Calculated properties

rutile GeO2, under biaxial strain of -3% in the (001) plane
functional: RPBE
orientationally averaged effective hole mass (harmonic average): 1.320 m_e
energy difference ΔE with respect to the unstrained lattice: 16.20 meV per atom
mean in-plane stress σ∥ (positive = tensile): -9.028 GPa

cristobalite-type BPO4 (I-4), +1.6% biaxial strain in the (001) plane
functional: DFT (PBEsol)
remark: doubtful
orientationally averaged effective hole mass (harmonic average): 2.703 m_e

cubic Ti4PdPt3Sn4 (P-43m, No. 215), shear strain of +2.25% between the [110] and [001] directions
functional: BLYP
orientationally averaged effective hole mass (harmonic average): 0.819 m_e

Cd2ZnS3 (I-4m2), +3% uniaxial strain along [100], other dimensions held
functional: DFT (r2SCAN)
orientationally averaged effective hole mass (harmonic average): 0.388 m_e
energy difference ΔE with respect to the unstrained lattice: 5.846 meV per atom
stress along the uniaxial loading direction (positive for tension): 2.881 GPa